First-principles data

crystal	space group	case	theory	remark	result
wurtzite gallium nitride	P6₃mc, hexagonal	calcium incorporated on the gallium sublattice paired with calcium incorporated on the gallium sublattice (Ca_Ga–Ca_Ga), charge -1, spin 1/2, about Cs symmetry, nucleus: N with 4 Ga at 1.93 to 1.96 Å, 2.94 Å from the atom with the most spin, mean of 2 alike	r2SCAN on HSE06 geometries	-	quadrupole coupling eQVzz/h of ¹⁴N 0.30 MHz; net spin on the atom (in its Voronoi cell) 0.049 electrons
Ge(110) with a single hydrogen atom chemisorbed on each first-layer germanium atom	-	etch step (*Ge)(*GeH)2GeF + F2(g) → (*Ge)(*GeH)GeF2 + *GeHF (F2 breaking the Ge-Ge chain bond), lateral cell size: 1.36 nm²	r2SCAN+rVV10	its k-points omit Γ, so the gap may be too wide	highest occupied level of the slab (before the step, relative to vacuum) -5.18 eV; lowest unoccupied level of the slab (before the step, relative to vacuum) -3.05 eV
(100) silicon with a 2×1 dimer reconstruction and every dimer atom singly H-terminated	-	etch step (*Si)2(*SiH)Si• + CH2F2(g) → (*Si)2(*SiH)SiF + CH2F(g) (the dangling bond taking F from CH2F2), lateral cell size: 1.18 nm²	rev-vdW-DF2//r2SCAN+rVV10	not checked against measurements	adsorption energy before reaction (negative if bound) -0.18 eV; reaction energy (from the separated reactants to the separated products) -0.49 eV; reaction energy (from the separated reactants to the adsorbed products, before desorption) -0.69 eV; desorption energy of the gaseous product 0.20 eV
SiI₃CH₃(ads) → CH₃(ads) + SiI₃(ads) on Mo₅Si₃(110) with Si termination	-	-	r2SCAN+rVV10//rev-vdW-DF2	not checked against measurements	reaction energy (each species adsorbed separately) -0.85 eV